Calculated properties

Calculations on neutral antisite tungsten on the tantalum sublattice (W_Ta) (site 1 of 3) in ordered Ta₁.₅Nb₀.₅WRu (Pmm2, orthorhombic) (32-atom simulation cell, with respect to the elemental phases) with DFT (PBEsol) yield a formation energy of 0.84 eV.

Calculations on the (100) surface of MnFe3Co (Imm2) (3.6 Å film) with hybrid DFT (HSE06) yield a density of states within about 0.2 eV of the Fermi level of 0.218 states/eV per atom, a spin polarisation near the Fermi level of -0.24 % and a largest spin moment on one atom of 4.050 μB.

With vdW-DF3-opt1, we obtain for the (010) surface of CaBiO2Cl (P21/m) (6.1 Å film) (remark: doubtful: it includes the strain energy of another functional's geometry) a surface energy of 0.72 J/m².

With HSE06+D3, we obtain for a sheet of Br3 In1 (C2/m, monoclinic) (1-layer-thick film) an electron affinity of 3.91 eV.

With DFT (PBEsol), we obtain for a neutral O vacancy (next to 1 Cu and 3 Ga) in CuGa5O8 (F-43m) (28-atom cell) a density of states within about 0.4 eV of the Fermi level of 0.239 states/eV per atom, a net spin moment of the cell of 0.000 μB and a largest spin moment on one atom of 0.000 μB.

Calculations on the Al4 Pt1 Ru3(112̄0) surface (R3̄m, rhombohedral) (4.2 Å thin film) with DFT (PBEsol) yield a density of states within about 0.2 eV of the Fermi level of 1.439 states/eV per atom.

With hybrid DFT (HSE06), we obtain for the Sb1 Sc5 Se5(100) surface (C2/m, monoclinic) (5.8 Å thin film) (remark: doubtful: it includes the strain energy of another functional's geometry) a surface energy of 1.36 J/m².

With hybrid DFT (HSE06), we obtain for a thallium substitutional on indium (Tl_In) in F5 In1 Mg1 (C2/c, monoclinic) (on 1 of 4 sublattice sites) a lattice constant a of 8.734 Å, a lattice constant b of 6.412 Å, a lattice constant c of 7.372 Å, a mean distance from the doped site to its 7 nearest neighbours of 2.244 Å and a change in volume per atom of 1.427 %.

Calculations on Bi1 O1 S2 Sb1 (Cmc2₁, orthorhombic) with mBJ yield a hole mass (harmonic mean over directions) of 0.606 m_e and a median energy of the optical transitions of 4.453 eV.

Calculations on a neutral hydrogen interstitial (Hᵢ) in I4 Rb1 Tl3 (Cmmm, orthorhombic) (calculated in a cell of 32 atoms) with DFT (PBEsol) yield a largest shift of a host atom of 0.236 Å.

Calculations on the ordered In₀.₆Ga₀.₄Sb(100) surface (I4̄m2, tetragonal) (4.5 Å thin film) with DFT (LDA) yield an ionization potential of 4.91 eV.

Calculations on the Mn1 Pd8 V2(100) surface (C2/m, monoclinic) (13.2 Å thin film) with r2SCAN+rVV10 (remark: doubtful: it includes the strain energy of another functional's geometry) yield a surface energy of 2.36 J/m².

Calculations on the (110) surface of La5InSe4 (I4/m) (13.7 Å film) with BEEF-vdW yield a work function of 2.79 eV.

Calculations on Mg3 Sc3 Y1 (P6₃/m, hexagonal) with hybrid DFT (HSE06) yield a density of states within about 0.4 eV of the Fermi level of 1.009 states/eV per atom.

With DFT (PBEsol), we obtain for a chromium substitutional on aluminum (Cr_Al) (site 2 of 2) in Al2 Ca1 O4 (P2₁/m, monoclinic) (on 1 of 8 sublattice sites) a net spin moment of the cell of 3 μB and a largest spin moment on one atom of 2.410 μB.

With DFT (PBEsol), we obtain for Cu1 In2 Ni2 (P3̄m1, trigonal) a density of states within about 0.4 eV of the Fermi level of 0.578 states/eV per atom.

Calculations on a (100) film of Ba1 Ga2 Pt2 (~9 Å thick, outermost Ga replaced by In) with hybrid DFT (HSE06) yield a calculated band gap of 0.00 eV.

With TASK, we obtain for AgAsO3 (C2/m) a mean electron effective mass of 0.32 electron masses.

With HISS, we obtain for TlSbO3 (R-3) a calculated widest gap near the Fermi level of 3.950 eV and a calculated gap between filled and empty levels of 3.950 eV.

Calculations on a neutral germanium self-interstitial (Geᵢ) in Ge1 N2 Sr1 (P2₁/c, monoclinic) (32-atom simulation cell, with respect to the elemental phases) with DFT (PBEsol) yield a formation energy of 3.85 eV.

Calculations on the (100) surface of LaCuCoP2 (I-4m2) (7.9 Å film) with rMS-RPBEl yield a work function of 3.68 eV.

With r2SCAN+rVV10, we obtain for Pb substituting for Ga in MnGaGe (P4/nmm) (1 in 8) (remark: doubtful: it includes the strain energy of another functional's geometry) a substitution energy of 1.29 eV.

With MACE-MPA-0 (machine-learned potential), we obtain for Ir1 O6 Rh1 Sr1 (P312, trigonal) a formation energy of -1.43 eV per atom.

Calculations on Cr3Si-type Nb₃Sb with DFT (PBEsol) (remark: doubtful: the average over energy may be far from the value at the Fermi level itself, and can even change the other way) yield a density of states within about 0.4 eV of the Fermi level of 0.717 states/eV per atom.